Calculations on In5Ga2 in P-1 with r2SCAN yield a width of hyperbolic range of 0.00 eV and a mean interband ε2 from 800 to 2500 nm of 81. With r2SCAN, we obtain for tetragonal Pt2ZnAl in P4/mmm, tetragonal a width of hyperbolic range of 0.00 eV and a mean interband ε2 from 800 to 2500 nm of 11. With r2SCAN, we obtain for orthorhombic BaAg in Cmcm, orthorhombic a width of hyperbolic range of 0.00 eV and a mean interband ε2 from 800 to 2500 nm of 23. Calculations on SrAg2Sb2 in P4/nmm with r2SCAN+rVV10 yield a width of hyperbolic range of 0.89 eV and a mean interband ε2 from 800 to 2500 nm of 11. With r2SCAN, we obtain for tetragonal PrRhGe3 in I4mm, tetragonal a width of hyperbolic range of 0.00 eV and a mean interband ε2 from 800 to 2500 nm of 29. With r2SCAN, we obtain for LaNi2Ga in R-3m a width of hyperbolic range of 0.00 eV and a mean interband ε2 from 800 to 2500 nm of 25. With r2SCAN, we obtain for rhombohedral Mg2Ni3Sn in R-3m, rhombohedral a width of hyperbolic range of 0.00 eV and a mean interband ε2 from 800 to 2500 nm of 47. With r2SCAN, we obtain for hexagonal ZnZr4N3 in P63/mmc, hexagonal a width of hyperbolic range of 0.00 eV and a mean interband ε2 from 800 to 2500 nm of 47. With r2SCAN, we obtain for La6RuRhIn2 in R-3 a width of hyperbolic range of 0.00 eV and a mean interband ε2 from 800 to 2500 nm of 42. Calculations on rhombohedral Ti2FeCo3 in R-3m, rhombohedral with r2SCAN yield a width of hyperbolic range of 0.00 eV and a mean interband ε2 from 800 to 2500 nm of 52. With r2SCAN, we obtain for MoPt3Zn2 in P4/mmm a width of hyperbolic range of 0.00 eV and a mean interband ε2 from 800 to 2500 nm of 36. With r2SCAN+rVV10, we obtain for BaMgBiSb in I4/mmm a width of hyperbolic range of 1.33 eV and a mean interband ε2 from 800 to 2500 nm of 3.2. With r2SCAN+rVV10, we obtain for SnBiSb2 in R-3m a width of hyperbolic range of 0.00 eV and a mean interband ε2 from 800 to 2500 nm of 95. With r2SCAN, we obtain for tetragonal TiPd12Cu3 in P4/mmm, tetragonal a width of hyperbolic range of 0.00 eV and a mean interband ε2 from 800 to 2500 nm of 65. With r2SCAN, we obtain for hexagonal BaAgAu in P-6m2, hexagonal a width of hyperbolic range of 0.00 eV and a mean interband ε2 from 800 to 2500 nm of 18. Calculations on tetragonal MgInAl2 in P4mm, tetragonal with r2SCAN yield a width of hyperbolic range of 0.00 eV and a mean interband ε2 from 800 to 2500 nm of 52.